* ordered CdS0.25Se0.5Te0.25 (space group No. 160): PBEsol+D3(BJ) calculated gap between filled and empty levels 0.000 eV
* potassium sodium indium antimonide (K2NaInSb2) (space group No. 64), substitutional Pb impurity at the In site, 1 out of 4: PBEsol calculated gap between filled and empty levels 0.000 eV